Calculated properties

Si segregated at the Σ9 (114)[1-10] symmetric tilt grain boundary in bcc Mo, substituting on the most open Mo site, one solute atom per 0.84 nm² / r²SCAN (remark: this method missed its lab check) / segregation energy relative to a substitutional site in bulk Mo (negative = favorable segregation) 0.36 eV